Computed values

optB88-vdW//rev-vdW-DF2 gives dissociation of adsorbed Al(Me-amd)(CH3)2 into adsorbed Al(CH3)2 and adsorbed Me-amd on the Al/Rh-terminated (110) surface of RhAl (Me-amd: N,N'-dimethylacetamidinate) (remark: this method puts whole depositions too far uphill) a ΔE_rxn (species adsorbed separately) of 0.25 eV. rev-vdW-DF2 predicts that the reaction cyclo[CH2CH2CH2CH2CH]* → cyclo[CH2CH2CH2CHCH]* + H* on Mo(110) (remark: not checked against measurements) has a ΔE_rxn (species adsorbed separately) of -0.63 eV.